Simulation summary

Formula & Case & Method & Remark & Result \\
\hline
elementary step CH3CH2I* → C2H5* + I* on Rh(111) precovered with 1.9 cyclopentadienyl groups per nm² & lateral cell area: 1.57 nm² & harmonic transition-state theory on optB88-vdW//rev-vdW-DF2 & the same calculation in rev-vdW-DF2 missed its lab check on clean surfaces' barriers & log10 of the forward rate constant in s⁻¹ (200 °C) 9.7; log10 of the forward rate constant in s⁻¹ (300 °C) 10.3; log10 of the forward rate constant in s⁻¹ (400 °C) 10.7; log10 of the backward rate constant in s⁻¹ (300 °C, per site at unit coverages) -1.9 \\
reaction Ir(C2H4)2(Cp)* → Ir(C2H4)2* + (Cp)* on Ir(111) precovered with 7.4 O per nm² & lateral cell area: 1.61 nm² & harmonic transition-state theory on optB88-vdW//rev-vdW-DF2 & the same calculation in rev-vdW-DF2 missed its lab check on clean surfaces' barriers; the barrier may be far too high, as the path may not begin at the reactant's lowest pose; DFT didn't follow the whole path; may be too fast, as any rise to the separated fragments isn't counted & log10 of the forward rate constant in s⁻¹ (200 °C) -2.9; log10 of the forward rate constant in s⁻¹ (300 °C) -0.1; log10 of the forward rate constant in s⁻¹ (400 °C) 1.9 \\